With B3LYP-D4/C-PCM, we obtain for the first transition state in the aqueous cleavage of the Si-Sb bond of SiH2(OH)-SbH2 (a cluster model of antimony-doped silicon) by water (3 further explicit waters, in pure water, direct path with no adduct; at this point: Si-O forms, Si-Sb breaks and H transfer) an internuclear distance of the scissile Si–Sb bond to the leaving group of 3.358 Å, an abs(ν_imag) of 586 1/cm, a Si-O distance (forming bond) of 1.725 Å and an angle of the bond being formed to the leaving-group bond of 179 degrees.